Formula	Case	Functional	Remark	2D density of N(film)···Mo(electrode) close contacts [per nm²]	min. contact length (film N to electrode Mo) [Å]	Average N–Mo contact length (N in the film, Mo in the electrode) [Å]	2D density of Al(film)···Mo(electrode) close contacts [per nm²]	min. contact length (film Al to electrode Mo) [Å]	Average Al–Mo contact length (Al in the film, Mo in the electrode) [Å]
a shorted capacitor of wurtzite Al0.67Sc0.33N (0001) between Mo(110) electrodes	8 cation planes thick, ordered alloy with zigzag chains of the rarer cation, bcc Mo strained to fit the film, abrupt single-domain model, with Nb in place of the metal of the electrode's first plane at its top interface, polarized toward the top interface, at the interface that the polarization points away from	r²SCAN+rVV10	not checked against measurements	19.3	2.06	2.32	13.3	2.66	2.92